DFT results

Compound  Symmetry  Case  Method  Time of the highest potential energy [fs]  Distance of the struck atom from its site (at the highest potential energy) [Å]  Closest Al-Al approach in the cell [Å]  Closest Al-As approach in the cell [Å]  Closest As-As approach in the cell [Å]
aluminum arsenide  F4̄3m, cubic  PKA on the Al sublattice, PKA bonded to 4 As, 144-atom supercell, T = 0 K, recoil about 3° off [1̄1̄1̄] and 68° from the direction to a bonded neighbor, impact parameter 2.1 Å with the As atom 4.2 Å ahead, single trajectory at a PKA energy of 9.09 eV  r2SCAN molecular dynamics  142.4  5.06  2.51  2.18  3.40